Simulation summary

hydroxylated (101) surface of α-cristobalite SiO2, 4.9 OH nm⁻², all single silanols, reaction O-H* + PO(OMe)3 → O-PO(OMe)2* + MeOH (first ligand exchange), 1.63 nm² cell; ωB97M-V//r2SCAN+rVV10 with a CCSD(T) cluster correction (remark: r2SCAN+rVV10 missed its lab check on barriers); activation barrier relative to the adsorbed state 2.08 eV; ΔE‡ measured from the infinitely separated reactants 0.89 eV; reverse barrier from the adsorbed products 2.00 eV